DFT results

We ran SevenNet-l3i5 (machine-learned potential) on InScO₃ (indium scandium oxide) (space group P3m1) (remark: without LO-TO splitting) and found that its highest phonon wavenumber at q = 0 (without LO–TO splitting) is 555 cm^-1.

We ran PET-OMAD-S (machine-learned potential) on TaTi₂NbSi₈ (tantalum titanium niobium silicide) (space group Amm2) (remark: without LO-TO splitting) and found that its highest phonon wavenumber at q = 0 (without LO–TO splitting) is 455 cm^-1.